With DFT-r2SCAN, we obtain for the (10-10) surface of FeAl6Ge2 (P-62m) (17.5 Å film) an electron work function of 4.00 eV.
With HISS, we obtain for the (100) facet of RuIn₃ (Pnma, #62) (thickness t = 10.9 Å) an electron work function of 4.26 eV.
Calculations on the (101̄0) facet of La₂Cu₃Si (P6₃/mmc, #194) (thickness t = 9.5 Å) with DFT-PBEsol yield an electron work function of 2.48 eV.
Calculations on the (001) facet of Ge₃Te₄ (C2/m, #12) (thickness t = 12.4 Å) with GAM yield an electron work function of 4.66 eV.
With DFT-PBEsol, we obtain for the (10-10) surface of Hf3RhAu2Al3 (P-62m) (5.8 Å film) an electron work function of 3.70 eV.
Calculations on a sheet of MnGeSe4 (P2/m) (1 layer) with DFT-HSE06 yield an electron work function of 5.69 eV.
Calculations on the (110) facet of LaHfRh₂ (P4/mmm, #123) (thickness t = 6.9 Å) with HSEsol yield an electron work function of 3.31 eV.
Calculations on the (101̄0) facet of AgGa₃Al (P6₃mc, #186) (thickness t = 7.7 Å) with DFT-r2SCAN yield an electron work function of 4.12 eV.
Calculations on the (101) facet of PdAuIn₄ (P4/mmm, #123) (thickness t = 3.7 Å) with DFT-HSE06 (remark: doubtful) yield an electron work function of 3.97 eV.
With DFT (LDA), we obtain for the (100) surface of MgSc2Sn2 (P4/mbm) (3.7 Å film) an electron work function of 3.91 eV.
Calculations on the (110) facet of La₅AgIn₄ (P4/mmm, #123) (thickness t = 7.8 Å) with DFT-r2SCAN yield an electron work function of 3.08 eV.
With DFT-PBEsol, we obtain for the (101̄1) facet of PtAg₂ (P3̄m1, #164) (thickness t = 4.6 Å) an electron work function of 5.02 eV.
Calculations on a (100) film of CaCo2Si2 (about 10 Å thick) with DFT (LDA) yield an electron work function of 4.34 eV.
With HSEsol, we obtain for a (110) film of VPt3Zn2 (about 8 Å thick ({110} on the underlying tetragonal axes)) an electron work function of 4.86 eV.
Calculations on the (010) facet of TiTaNi₂Si₂ (Amm2, #38) (thickness t = 7.9 Å) with DFT-PBEsol yield an electron work function of 4.56 eV.
With DFT-HSE06, we obtain for the (010) facet of FeTi₂Si₂ (C2/m, #12) (thickness t = 3.7 Å) an electron work function of 4.47 eV.
With MVS, we obtain for the (110) facet of SrMgLaIn (P4mm, #99) (thickness t = 11.1 Å) an electron work function of 3.16 eV.
Calculations on the (100) surface of Cu3In (I4/mmm) (7.6 Å film) with r²SCAN+SOC yield an electron work function of 4.46 eV.
With optB88-vdW, we obtain for a (100)-oriented film of TiMo₂Al₂ (thickness ≈ 10 Å, indices referred to the ordered cell, Pt substituted for the outermost Al) an electron work function of 4.12 eV.
With r²SCAN+SOC, we obtain for the (100) surface of Zr2PtGe2 (P4/mbm) (13.1 Å film) an electron work function of 3.53 eV.
Calculations on the (101) facet of La₉Ga₄ (I4/m, #87) (thickness t = 9.3 Å) with DFT-HSE06 yield an electron work function of 2.48 eV.
With DFT-HSE06, we obtain for the (110) facet of Ni₂GaSi (P4/mmm, #123) (thickness t = 7.9 Å) an electron work function of 4.89 eV.
Calculations on the (001) facet of LaRhGe₂ (Cmcm, #63) (thickness t = 8.7 Å) with r²SCAN+D3(BJ)-ATM yield an electron work function of 3.94 eV.
Calculations on the (100) surface of TiFe2Al5 (I4/mmm) (5.9 Å film) with DFT-r2SCAN yield an electron work function of 4.37 eV.